Simulation summary

Calculations on monoclinic LiAg₂ in P2/m (uniaxial strain ε = +1% along [010]) with LDA yield a density of states within about 0.2 eV of the Fermi level of 0.253 states/eV per atom, an energy relative to the unstrained cell of 0.254 meV/atom and a uniaxial stress, positive in tension of 0.604 GPa.
With PBE, we obtain for Nb4Ag in I4/mmm a density of states within about 0.2 eV of the Fermi level of 1.097 states/eV per atom.
With WC+SOC, we obtain for orthorhombic Pd₅AuSn₂ in Amm2 a density of states within about 0.2 eV of the Fermi level of 0.374 states/eV per atom.
With PBE, we obtain for tetragonal TiCoAgAl in P4mm ((001) biaxial strain, ε = -2.4%) a density of states within about 0.2 eV of the Fermi level of 0.902 states/eV per atom, an energy relative to the unstrained cell of 5.925 meV/atom and a mean in-plane stress, positive in tension of -3.030 GPa.
With r2SCAN, we obtain for monoclinic VPtTe₄ in P2/m a density of states within about 0.2 eV of the Fermi level of 0.433 states/eV per atom, a spin polarisation near the Fermi level of 24.23 % and a largest spin moment on one atom of 1.866 μB.
With SCAN, we obtain for hexagonal Ti₃Co₃Ge₂Si in P-6 (+2% (0001) biaxial strain, out-of-plane dimension fixed) a density of states within about 0.2 eV of the Fermi level of 0.756 states/eV per atom.
With PBE, we obtain for orthorhombic Sc₂HfNbAg₄ in Pmm2 a density of states within about 0.2 eV of the Fermi level of 0.977 states/eV per atom.
With PBEsol, we obtain for rhombohedral TaTiCSi in R3m a density of states within about 0.2 eV of the Fermi level of 0.613 states/eV per atom.